Calculated properties

## Al on Si's site in a stack of amorphous SiO2 between Mo(110) electrodes with 1.8 more O per nm², 3.2 Å from the electrode's outer plane at interface 1, in the amorphous SiO2, at a site bonded to 4 O, 8.9×10¹³ per cm²
DFT-HSE06 results
remark: one site in one model
number of Bader electrons that the electrode gains from the defect: -0.36
Bader charge of the Al atom: 2.57 e